| Formula | Symmetry | Case | Method | Remark | Result |
|---|---|---|---|---|---|
| YBa2Cu3O7 | Pmmm | Cl substituting for O (site 2 of 4), 14.3% Cl | GGA-PBE | doubtful | electronic density of states near the Fermi level (within about 0.4 eV) 0.396 states/eV per atom |
| TiHfCN | P4/mmm | Nb substituting for Ti, 1 in 8 | GGA-PBE | - | electronic density of states near the Fermi level (within about 0.4 eV) 0.300 states/eV per atom |
| orthorhombic GeNi₄Si(1 0 0) | Pmn2₁ | thickness t = 7.5 Å | GGA-PBEsol | - | electronic density of states near the Fermi level (within about 0.2 eV) 0.664 states/eV per atom |
| CsCl-type BrRb(1 1 0) | - | thickness t = 11.5 Å | GGA-PBEsol | - | surface energy γ 0.2 J/m^2 |
| orthorhombic O₈Si₃Ti | C222 | - | GGA-PBEsol | - | ΔE_mix vs. I41/amd TiO₂ and I41/amd SiO₂ 48.86 meV atom⁻¹ |
| rock-salt OZn(1 1 0) | - | thickness t = 6.0 Å | GGA-PBEsol | - | mean nearest-neighbour distance 2.003 Å; film thickness t from the outermost nuclear positions 4.433 Å; separation of the closest pair of atoms 2.000 Å |
| NaCrN2 | I-42d | neutral Na-on-Cr antisite, 32-atom cell, from the pure elements | r²SCAN | doubtful: it includes the strain energy of another functional's geometry | energy of formation 2.3 eV |
| monoclinic Al₅N₆Sc(0 1 0) | C2/m | thickness t = 13.2 Å | rev-vdW-DF2 | doubtful: it includes the strain energy of another functional's geometry | surface energy γ 3.6 J/m^2 |
| orthorhombic Mg₄O₅Zn(0 0 1) | Immm | thickness t = 7.4 Å | DFT-LDA | - | mean nearest-neighbour distance 2.013 Å; film thickness t from the outermost nuclear positions 5.800 Å; separation of the closest pair of atoms 1.978 Å |
| Sc3Ta3AlGaN2 | Amm2 | - | GGA-PBEsol | - | D_calc 8.748 g/cc; mean nearest-neighbour distance 2.289 Å; cell length a 8.565 Å; b-axis lattice constant 3.254 Å; cell length c 10.93 Å; average distance from Al to its 8 nearest neighbors 2.833 Å |
| orthorhombic AgCa | Cmcm | neutral vacant calcium site (VCa), 24-atom supercell, Ag-rich conditions | PET-MAD-S 1.6 (machine-learned potential) | - | energy of formation 1.3 eV |
| monoclinic NbS₃SeW | Cm | - | SevenNet-l3i5 (machine-learned potential) | doubtful: it includes the strain energy of another functional's geometry | formation enthalpy -0.8 eV atom⁻¹ |